Computed values

HSE06 gives Cd5HgSe2Te4 [No. 5] (remark: doubtful: it includes the strain energy of another functional's geometry) an energy relative to the composition-weighted average of Hg3SeTe2 and Cd3SeTe2 in their I-4m2 forms of 5.153 meV/atom.